Calculations on Al(CH3)2Cl/Al(111) (clean surface) (molecular adsorption, coverage 0.91 nm⁻²) with r2SCAN+rVV10 yield a work function change on adsorption of 0.11 eV.
Calculations on octafluorocyclobutane adsorbed on bare Ti(0001) (coverage 0.84 per nm², intact) with r2SCAN+rVV10 (remark: the slab's magnetism is unchecked; the slab's magnetism is probably much exaggerated; at best metastable, as a reacted form is lower in r2SCAN+rVV10) yield a work function change on adsorption of -0.16 eV and a magnitude of the adsorbate's Hirshfeld spin moment of 0.16 μB.